## orthorhombic HfTi₂SiO₈ (space group Pmmn, orthorhombic)
MACE-MPA-0 (machine-learned potential) results
volume: 10.4 Å³/atom

## trigonal TiSn₃SSe₇ (space group P3m1, trigonal), (0001) in-plane biaxial strain of -1.5%
r2SCAN+D3(BJ) results
volume: 24.4 Å³/atom

## orthorhombic C₂N₂Te₃ (space group Pnma, orthorhombic)
r2SCAN+rVV10 results
volume: 25.2 Å³/atom

## ZnTiO3 (space group I4/mcm)
r2SCAN results
volume: 10.4 Å³/atom